Computed values

LDA gives GeBi2Sb2Te7 (P3m1) a formation energy of -0.16 eV/atom.
LDA gives W6CoCu (Pm-3) (remark: doubtful: it includes the strain energy of another functional's geometry) a formation energy of 0.20 eV/atom.
r2SCAN gives B2 CoFe (Pm-3m) (remark: doubtful: it includes the strain energy of another functional's geometry) a formation energy of -0.22 eV/atom.
PBE gives tetragonal Ta-Co-Ni-Al compound TaCoNiAl (P4mm) a formation energy of -0.42 eV/atom.
PBE predicts that cubic tungsten trisulfide (Pm3̄m) has a formation energy of 0.00 eV/atom.
r2SCAN+rVV10 gives trigonal VMoSSe₃ (P3m1) (remark: doubtful: it includes the strain energy of another functional's geometry) a formation energy of -0.86 eV/atom.
MACE-MPA-0+D3(BJ) (machine-learned potential) predicts that rhombohedral ordered InP₀.₅As₀.₅ (R3m) has a formation energy of -0.18 eV/atom.
PBE gives Hf2ZrNiSi4 (Pm) a formation energy of -0.59 eV/atom.
PBEsol predicts that Mg6AuCu (P4/mmm) has a formation energy of -0.15 eV/atom.
PBEsol predicts that trigonal ordered Cd₀.₂₅Zn₀.₇₅O (P3m1) has a formation energy of -1.34 eV/atom.
WC predicts that tetragonal KLaTi₂O₆ (potassium lanthanum titanium oxide) (P4/mmm) (remark: doubtful: it includes the strain energy of another functional's geometry) has a formation energy of -3.13 eV/atom.
PBE predicts that trigonal HfPd₂Te₄Se₂ (P3m1) (remark: doubtful: it includes the strain energy of another functional's geometry) has a formation energy of -0.38 eV/atom.
r2SCAN+rVV10 gives tetragonal MgCdGe₂O₄ (P4mm) a formation energy of -1.42 eV/atom.
r2SCAN+rVV10 predicts that monoclinic WGeO₄ (P2/c) has a formation energy of -1.89 eV/atom.
SevenNet-0 (machine-learned potential) gives tetragonal TaSi₄Ge₅ (I4̄m2) a formation energy of 0.20 eV/atom.
r2SCAN predicts that SrCdSnH2 (P3m1) has a formation energy of -0.36 eV/atom.
PBEsol predicts that tetragonal Ca₂ZrTiO₆ (calcium zirconium titanium oxide) (P4mm) has a formation energy of -3.26 eV/atom.
WC gives tetragonal scandium niobate (P4̄m2) a formation energy of -3.05 eV/atom.
PBE gives rhombohedral LiSbTe₂ (R3̄m) a formation energy of -0.44 eV/atom.
PBEsol gives monoclinic HfSi₂Ge₃ (Cm) (remark: doubtful: it includes the strain energy of another functional's geometry) a formation energy of 0.11 eV/atom.
r2SCAN+rVV10 gives ZrSnSe2Te2 (P2/m) (remark: doubtful: it includes the strain energy of another functional's geometry) a formation energy of -0.75 eV/atom.
r2SCAN+rVV10 gives hexagonal nickel selenide a formation energy of -0.29 eV/atom. Experiment gives NiSe (phase not stated) a formation enthalpy of -14.7 kcal/mol (precipitated).
MACE-MPA-0 (machine-learned potential) gives tetragonal Hf₃ZrCN₃ (I4mm) a formation energy of -1.65 eV/atom.
LDA predicts that hexagonal In₂GaAlS₆ (indium gallium aluminum sulfide) (P6̄m2) has a formation energy of -0.74 eV/atom.
r2SCAN gives HfNbAlC (P-6m2) a formation energy of -0.71 eV/atom.
PBE predicts that tetragonal BaCaTiSnO₆ (I4̄) (remark: doubtful: it includes the strain energy of another functional's geometry) has a formation energy of -2.55 eV/atom.
r2SCAN predicts that tetragonal La₂ScAlO₆ (lanthanum scandium aluminum oxide) (I4/m) has a formation energy of -3.76 eV/atom.
LDA predicts that Sr3HfMn2O9 (P4/mmm) (remark: not the ground state; doubtful: it includes the strain energy of another functional's geometry) has a formation energy of -3.07 eV/atom.
PBEsol gives monoclinic HfVSe₄ (hafnium vanadium selenide) (P2₁/c) a formation energy of -0.85 eV/atom.
PBE gives tetragonal lithium tantalate (P4/mbm) a formation energy of -2.64 eV/atom. As measured, LiTaO3 (hexagonal, R3c) has a formation enthalpy of -1419.2 kJ/mol (298 K).
r2SCAN+D3(BJ) predicts that Hg2ZnSe3 (C2) (remark: doubtful: it includes the strain energy of another functional's geometry) has a formation energy of -0.41 eV/atom.
PBEsol predicts that tetragonal CaPb₂Zr₃O₉ (calcium lead zirconium oxide) (P4mm) has a formation energy of -2.81 eV/atom.